First-principles data

B3P2Sb [P3m1]
functional: AM05
V/N: 13.8 Å3/atom

MoW4Nb3 [Cmm2]
functional: DFT (PBE)
V/N: 16.8 Å3/atom

ordered Sn0.5Ge0.5O2 [Cmmm]
functional: rSCAN
V/N: 10.6 Å3/atom

In2GaPAs2 [P3m1], +2% uniaxial strain along [0001]
functional: r2SCAN meta-GGA
V/N: 26.0 Å3/atom